{"compound": "Cl6RbScTl2", "space_group": "R3, #146", "method": "DFT-PBEsol", "lattice constant a [Å]": 7.606, "lattice constant c [Å]": 19.07}
{"compound": "Fe7Ni2Pt3", "space_group": "P2/m, #10", "method": "DFT-PBEsol", "lattice constant a [Å]": 5.151, "lattice constant b [Å]": 3.673, "lattice constant c [Å]": 8.174}
{"compound": "MoPt6Ni5", "space_group": "Cmmm", "system": "Fe substituting for Pt (next to 2 Mo, 6 Ni and 4 Pt), 1 in 18", "method": "DFT-PBEsol", "lattice constant a [Å]": 3.785, "lattice constant b [Å]": 11.36, "lattice constant c [Å]": 7.301, "mean distance from the doped site to its 12 nearest neighbours [Å]": 2.595, "change in volume per atom [%]": -0.701}
{"compound": "AgCd2GaSe4", "space_group": "I-42m, #121", "method": "DFT-r2SCAN", "lattice constant a [Å]": 6.082, "lattice constant c [Å]": 11.61}
{"compound": "Ca2PdSi3Zn4", "space_group": "P-4m2, #115", "method": "DFT-r2SCAN", "lattice constant a [Å]": 4.076, "lattice constant c [Å]": 10.67}
{"compound": "Bi2O7Si2", "space_group": "C2/m, #12", "system": "indium atom occupying a silicon lattice site, 1 in every 6 substituted", "method": "DFT-r2SCAN", "lattice constant a [Å]": 7.149, "lattice constant b [Å]": 9.248, "lattice constant c [Å]": 4.842, "mean distance from the doped site to its 4 nearest neighbours [Å]": 2.013, "change in volume per atom [%]": 3.027}
{"compound": "HfN6Ta2Zr3", "space_group": "Cm, #8", "method": "DFT-r2SCAN", "lattice constant a [Å]": 12.24, "lattice constant b [Å]": 3.094, "lattice constant c [Å]": 7.698}
{"compound": "F4Fr2Zn", "space_group": "I4/mmm, #139", "system": "sulfur atom occupying a fluorine lattice site (next to 1 Zn), 1 in every 20 substituted", "method": "DFT-r2SCAN", "lattice constant a [Å]": 4.386, "lattice constant c [Å]": 15.25, "mean distance from the doped site to its nearest neighbour [Å]": 2.258, "change in volume per atom [%]": 4.967}
{"compound": "MgP3Rh4Y2", "space_group": "C222, #21", "method": "DFT-r2SCAN", "lattice constant a [Å]": 5.541, "lattice constant b [Å]": 5.541, "lattice constant c [Å]": 10.66}
{"compound": "D019 WCo3", "space_group": "P63/mmc", "system": "Na substituting for W, 1 in 6", "method": "DFT-PBEsol", "lattice constant a [Å]": 5.050, "lattice constant c [Å]": 4.059, "mean distance from the doped site to its 12 nearest neighbours [Å]": 2.567, "change in volume per atom [%]": 0.485}
{"compound": "Mo2NbSe8V", "space_group": "P-6m2, #187", "system": "arsenic atom occupying a selenium lattice site (site 4 of 4), 1 in every 24 substituted", "method": "r2SCAN+D3(BJ)", "lattice constant a [Å]": 3.358, "lattice constant c [Å]": 25.46, "mean distance from the doped site to its 3 nearest neighbours [Å]": 2.564, "change in volume per atom [%]": -0.302}
{"compound": "Hf4N3Si", "space_group": "P6_3/mmc, #194", "system": "carbon atom occupying a nitrogen lattice site (site 1 of 2), 1 in every 18 substituted", "method": "DFT-r2SCAN", "lattice constant a [Å]": 3.206, "lattice constant c [Å]": 23.75, "mean distance from the doped site to its 6 nearest neighbours [Å]": 2.259, "change in volume per atom [%]": 0.249}